Computed values

Eu₂TeI₂ (R-3m) / r2SCAN+rVV10 / me* 0.57 m0
K3TaS4 (Pnma) / r2SCAN+rVV10 / me* 2.60 m0
RbBaGaF₆ (P-31c) / r2SCAN / me* 0.53 m0
Ba2SrTe3 (Immm) / r2SCAN+rVV10 / me* 0.38 m0
(NH4)2NbOF5 (C2/c) / r2SCAN+rVV10 / me* 23.00 m0
NaPb₂IO₆ (P2₁/c) / r2SCAN / me* 2.00 m0
NaCa₂SbO (P4/mmm) / r2SCAN / me* 0.22 m0
C16H18O6 (P-1) / r2SCAN+rVV10 / me* 4.60 m0
ZnInGaTe₃S (P1) / r2SCAN+rVV10 / me* 0.23 m0
Rb₂RhBr₂F₄ (I4/mmm) / r2SCAN / me* 48.00 m0
Ag3CuCl4 (I-42m) / r2SCAN+rVV10 / me* 0.29 m0
CuMoO₄-III / r2SCAN / me* 4.50 m0
RbGeClF₂ (P2₁/m) / r2SCAN+rVV10 / me* 2.40 m0
KBaNbSe₄ (P2₁/m) / r2SCAN+rVV10 / me* 1.20 m0
CsK2AgO2 (I4/mmm) / r2SCAN+rVV10 / me* 0.80 m0
Sr2Zr7O16 (R-3) / r2SCAN / me* 3.60 m0
PbInO(AsO₄) (C2/c) / r2SCAN / me* 1.20 m0
Na₃ZrF₇ (Cm) / r2SCAN / me* 36.00 m0
Pb₂PdO₆ (Pnnm) / r2SCAN / me* 0.37 m0
KPuGe₂Br₈ (P-1) / r2SCAN+rVV10 / me* 23.00 m0
KEu(SO₄)₂ (P-1) / r2SCAN / me* 19.00 m0
K₄(CO₃)₂·3H₂O (C2/c) / r2SCAN+rVV10 / me* 0.66 m0
Tl2GeCl4 (I4/mmm) / r2SCAN+rVV10 / me* 0.31 m0
BaCuSeF (P4/nmm) / r2SCAN / me* 0.43 m0
SrCa₂Br₆ (C2/m) / r2SCAN+rVV10 / me* 0.81 m0
SrSc₂Se₄ (P2/m) / r2SCAN+rVV10 / me* 0.53 m0
Pb₃MgCl₈ (R-3m) / r2SCAN+rVV10 / me* 0.79 m0
CsGdSe₂ (R-3m) / r2SCAN+rVV10 / me* 0.54 m0
SrCa₂AsN (P4/mmm) / r2SCAN / me* 0.25 m0
PtGe₂Te₂Se₂ (C2/m) / r2SCAN+rVV10 / me* 0.12 m0
KLiScCl₅ (C2/c) / r2SCAN+rVV10 / me* 3.00 m0
(C₁₀H₁₀N₂)(C₄O₄) (P-1) / r2SCAN+rVV10 / me* 14.00 m0